The neutral Mg vacancy (V_Mg) (next to 2 Hf and 10 Mg) in CaMg14Hf in P-6m2, No. 187 (32-atom cell, μ_i = μ_i(pure element)) was studied in BLYP (remark: doubtful: it includes the strain energy of another functional's geometry), where its E_form equals 1.07 eV.
Within hybrid DFT (HSE06), a neutral Li antisite on the Mo site (Li_Mo) in O3-LiMoO2 (calculated in a cell of 28 atoms) is found to have a density of states N(E) averaged over approximately E_F ± 0.4 eV of 0.135 states/eV per atom.
A slab cut parallel to the (110) plane of Zr4NS (thickness ≈ 8 Å, indexed as {100} in the underlying tetragonal cell) was studied in vdW-DF-cx, where its density of states N(E) averaged over approximately E_F ± 0.2 eV equals 0.934 states/eV per atom.
Within DFT (PBEsol), Hf5TiSn2Ge in Amm2, No. 38 is found to have a volume per atom of 20.1 Å3/atom.